* SrIn2O4 in Pnma, -1% biaxial strain in the (010) plane: r²SCAN frequency of the lowest Γ-point optical mode (negative values denote imaginary frequencies) 72.82 1/cm, mean high-frequency relative permittivity 4.176, polarization-averaged long-wavelength refractive index 2.043
* LuYTa2O8 in P2: r²SCAN frequency of the lowest Γ-point optical mode (negative values denote imaginary frequencies) 103.8 1/cm, mean high-frequency relative permittivity 4.352, polarization-averaged long-wavelength refractive index 2.086
* MgZr2Rh in P4mm, at p = 1.5 GPa: HISS frequency of the lowest Γ-point optical mode (negative values denote imaginary frequencies) 132.6 1/cm
* KCdCl2Br in P4/mmm: LDA frequency of the lowest Γ-point optical mode (negative values denote imaginary frequencies) -64.28 1/cm
* thortveitite-type cobalt(II) pyrophosphate: r²SCAN frequency of the lowest Γ-point optical mode (negative values denote imaginary frequencies) 86.06 1/cm
* Co2NiAl in P4/mmm: EAM (force field) (remark: doubtful: it relaxed to a cell whose proportions differ from the given one's by over 8%) frequency of the lowest Γ-point optical mode (negative values denote imaginary frequencies) 177.5 1/cm
* Hf6ZnAg5 in Cmm2: PBEsol frequency of the lowest Γ-point optical mode (negative values denote imaginary frequencies) 50.59 1/cm
* Cd2Zn3S2Se3 in R3m, -1% biaxial strain parallel to (11-20): HSE06 frequency of the lowest Γ-point optical mode (negative values denote imaginary frequencies) 30.41 1/cm